According to r2SCAN+rVV10, P-4m2 AlInAs2(001) [zincblende (100)] on I-42m Cu2WS4(001) has a work of separation of 0.287 J/m², a shortest distance across of 2.93 Å and an interface dipole of 0.154 eV. At the r2SCAN+rVV10 with HSE06 band edges level, the NiSi(011)/CaCrO4(110) interface (remark: this method failed a lab check: a barrier's change between two metals on one substrate) shows an electron barrier of 0.317 eV and a hole barrier of 3.24 eV. According to r2SCAN+rVV10 with HSE06 band edges, a MoSe2/GaGeTe van der Waals heterostructure (remark: this method failed a lab check: barrier for holes) has a hole barrier from the lower sheet into the upper of 0.253 eV. At the a dielectric-dependent hybrid+SOC level, the junction between BaTiO3 and KTaO3, (001) orientation, at the in-plane lattice constant of BaTiO3 (remark: this method failed a lab check: barrier for electrons) shows an electron barrier from the first layer into the second of 0.168 eV. At the r2SCAN+rVV10 with HSE06 band edges level, the W(100)/ML ZrS3 contact (remark: the sheet didn't stay whole; this method failed a lab check: a barrier's change between two contacts, against spectra) shows an electron barrier of -0.0412 eV and a hole barrier of 2.07 eV. At the r2SCAN with HSE06 band edges level, a Nb contact to BAs(001) (remark: this method failed a lab check: a barrier's change between two contacts on one III–V crystal; this method failed a lab check: a barrier's change between two nitrides or other such compounds on Si or Ge) shows an electron barrier of 0.811 eV and a hole barrier of 0.949 eV. At the r2SCAN+rVV10 level, F-43m ZnS(110) on Pnma CaSc2O4(001) shows a work of separation of 0.694 J/m², a shortest distance across of 1.99 Å and an interface dipole of 1.24 eV. At the r2SCAN+rVV10 level, a SnO2(110)/TiO2(100) (P42/mnm) stack, fit 2 shows a work of separation of 1.52 J/m², a shortest distance across of 1.77 Å and an interface dipole of -0.135 eV. According to DFT-HSE06, Ba3Sn2S7 in No. 14 has a calculated band gap of 3.33 eV. At the r2SCAN+rVV10 level, a ScSb(100)/Bi2Se3O10(11-1) stack (remark: this method failed a lab check: work of separation) shows a work of separation of 0.849 J/m². According to r2SCAN+rVV10, a Sc3InN(111)/Ca2Pt3O8(0001) stack (remark: this method failed a lab check: work of separation) has a work of separation of 7.91 J/m². At the r2SCAN+rVV10 level, an Er2O2Se(01-11)/KF(100) stack shows a work of separation of 0.543 J/m², a shortest distance across of 2.29 Å and an interface dipole of 2.82 eV. At the r2SCAN+rVV10 level, Im-3m Li(100) on Pnma PtSi(011), fit 2 shows a work of separation of 2.22 J/m², a shortest distance across of 2.45 Å and a contact potential of -1.91 eV. According to r2SCAN+rVV10, a Fe(100)/Sr2TiO4(001) stack has a shortest distance across of 1.98 Å and an interface dipole of 2.54 eV. According to HSE06+SOC, Al0.0625Ga0.9375As0.8125Sb0.1875/Al0.75Ga0.25As0.875Sb0.125 on In0.8125Ga0.1875P(001) has an electron barrier from the first layer into the second of 0.402 eV, a hole barrier from the first layer into the second of 0.381 eV, a calculated first layer's gap of 0.871 eV and a calculated second layer's gap of 1.65 eV. According to r2SCAN+rVV10 with HSE06 band edges, Cmcm Pd3Te2(010) on Ia-3 La2O3(110) (remark: this method failed a lab check: a barrier's change between two metals on one substrate) has an electron barrier of 2.46 eV and a hole barrier of 2.45 eV.